Calculated properties

Compound, Space group, System, experiment, Method, Remark, Result
NbMnCo, Imma, -, -, r2SCAN, -, formation energy -0.08 eV/atom
MnGeN2, Pmc2_1, -, "MnGeN2 (Pna21): ordered moment 3.5 μB (for Mn, 298 K)", r2SCAN, -, largest atomic moment 3.78 μB; magnetisation 0.00 T; lead of parallel spins over the best other order -304.4 meV per magnetic atom
Al2CaSiC3, Pnma, -, -, "a learned potential, on a structure that the potential relaxed and DFT didn't", -, "volume by a learned potential, on a structure that it relaxed and DFT didn't 12.13 Å³ per atom; formation energy by a learned potential, on a structure that it relaxed and DFT didn't -0.227 eV per atom; energy above rivals by a learned potential, on a structure that it relaxed and DFT didn't 146 meV per atom"
Ta2MgN4, P2_12_12_1, -, -, r2SCAN, -, volume 12.2 Å³/atom
Ti2MnNiN4, P4/mmm, -, -, r2SCAN, -, formation energy -1.09 eV/atom
BiScIrO6, Pna21, -, -, r2SCAN+rVV10, -, calculated band gap 0.37 eV
Cs2KMgInSn3, P212121, -, -, r2SCAN, -, calculated band gap 1.04 eV
CsK2LiGe4, Pnma, -, -, HSEsol, -, calculated least direct gap 1.89 eV; calculated band gap with spin-orbit coupling 1.83 eV; density 3.46 g/cm³; energy above competing phases -5 meV/atom
Bi2SbSe5, C2/m, -, -, r2SCAN+rVV10, -, formation energy -0.34 eV/atom
Mn2GeTe4, P-4m2, -, -, r2SCAN+rVV10, -, bulk modulus 22 GPa
Mn4SrRb2P4, R-3m, -, -, r2SCAN+rVV10, -, volume 26.1 Å³/atom
TaInO, R-3m, -, -, r2SCAN, -, volume 19.5 Å³/atom
TiCoN, P4/nmm, -, -, PBEsol, -, formation energy -1.17 eV/atom
Al2MoO6, C2, -, -, r2SCAN, -, volume 15.5 Å³/atom
GaCu3Mn4, P4/mmm, -, -, r2SCAN, -, largest atomic moment 3.80 μB; magnetisation 0.00 T; size of the spin polarisation at Fermi level 0.00 %; lead of parallel spins over the best other order -32 meV per magnetic atom
InZr2B2, P-6m2, -, -, r2SCAN, -, shear strain at the peak stress 10 %; ideal shear strength of the (001) planes along a 5.8 GPa
CoMn2Ge, Cm, -, -, r2SCAN, -, volume 13.1 Å³/atom
Nb2FeMnLaCa2SrO12, Cc, -, -, r2SCANh, the magnetic order is undecided, largest atomic moment 4.02 μB
ordered MnSn0.5Ge0.5, P-6m2, -, -, r2SCAN, -, largest atomic moment 3.45 μB; magnetisation 1.01 T; size of the spin polarisation at Fermi level 6 %; lead of parallel spins over the best other order 103 meV per magnetic atom
VNb2O5, P2_1, -, -, r2SCAN+U, -, calculated band gap 0.23 eV
RuAuO2, C2/m, -, -, r2SCAN, -, density 10.97 g/cm³; energy above competing phases 64 meV/atom; cohesive energy 4.68 eV/atom; states at Fermi level 0.35 per eV per atom
ordered Hg0.25Zn0.75Se0.75S0.25, Cm, (20-1) facet, -, r2SCAN+rVV10, -, surface energy 0.50 J/m2
Cs2PtAs2, Cmcm, -, -, r2SCAN, -, bulk modulus 19 GPa
CaAs2O6, R3, -, -, r2SCAN, -, bulk modulus 96 GPa